Computed values

At the r2SCAN level, SiTiZr [P4/nmm] shows a volume per atom of 17.6 Å³/atom.

According to PBEsol, Pu2SSe [P4/mmm] has a volume per atom of 22.5 Å³/atom.

According to EAM (force field), MoPd5 [P-62m] has a volume per atom of 15.4 Å³/atom.

At the PBEsol level, Co5V4 [I4/mmm] shows a volume per atom of 11.1 Å³/atom.

According to HSE06, LuO8Ta2Y [I-4] has a volume per atom of 12.1 Å³/atom.

At the LDA level, Bi4Ca4Cs2KRb [I4mm] shows a volume per atom of 40.2 Å³/atom.

At the r2SCAN level, RhPtO2 [R-3m] shows a volume per atom of 11.9 Å³/atom.

According to MS-PBEl, Ta2WB6 [R-3m] has a volume per atom of 9.0 Å³/atom.